According to PBEsol, Ga5MnFe4 (P4/mmm) has a crystal density of 8.683 g cm⁻³, a nearest-neighbor distance averaged over all atoms of 2.484 Å, a lattice parameter a of 2.874 Å, a cell length c of 14.52 Å and a ⟨d⟩ from the Mn site to its 8 NNs of 2.564 Å.